Within HSE, the V(Ce)⁰ defect in Ba2CePtO6 in Fm-3m, No. 225 (40-atom cell) (remark: doubtful) is found to have a net spin moment of the cell of 4 μB.
Within rVV10, a two-dimensional (2D) nanosheet of Hf2TaSn2Se10 in C2/m, No. 12 (1 layer) is found to have a density of states within about 0.2 eV of the Fermi level of 0.187 states/eV per atom.
Within r²SCAN, the Ge(Si) defect in Y2PtSi3 in P6/mmm, No. 191 (1 in 12) is found to have a lattice constant a of 8.119 Å, a lattice constant c of 4.117 Å, a mean distance from the doped site to its 3 nearest neighbours of 2.388 Å and a change in volume per atom of 0.494 %.
Ti5Si(100) surface in Cmmm, No. 65 (9.8 Å film) was studied in r²SCAN+rVV10, where its surface energy equals 2.04 J/m².
TiHf2TaSe8 in P2/m, No. 10 was studied in rVV10, where its bulk modulus equals 38 GPa.
PtNi5(10-10) surface in P-3m1, No. 164 (8.9 Å film) was studied in MEAM (force field), where its surface energy equals 1.74 J/m².
The (11-20) surface of Cd4HgSe5 in R3m (6.5 Å film) was studied in HSEsol, where its theoretical band gap equals 2.03 eV.
The V(Al)⁰ defect (next to 2 As and 2 Sb) in Ga2Al2AsSb3 in P1, No. 1 (32-atom cell) was studied in r²SCAN, where its theoretical widest gap near the Fermi level equals 0.948 eV and its theoretical gap between filled and empty levels equals 0.000 eV.